According to CCSD(T)//ωB97X-D3(BJ), gas-phase negative ion formation via e⁻ + SiHClBr₂ → SiHBr₂ + Cl⁻ (remark: not checked against measurements) has a thermochemical threshold at 0 K of 1.09 eV.
At the HSE06 on r2SCAN geometries level, a Zn atom (bonded to 4 O; 2.11 Å from the defect) at an O vacancy holding one H (charge +1; as H on metal; the missing O was bonded to 1 Ga and 2 Zn; nearest metals Ga at 1.9 Å, Zn at 2.1 Å, Zn at 2.2 Å, Zn at 3.0 Å and Ga at 3.0 Å) in amorphous InGaZnO4 of low density (5.24 g/cm³) (remark: such values missed their lab check; a learned potential made the glass; includes a lasting rearrangement of the glass) shows a ⁶⁷Zn quadrupole coupling C_Q (eQV_zz/h) of -21.6 MHz.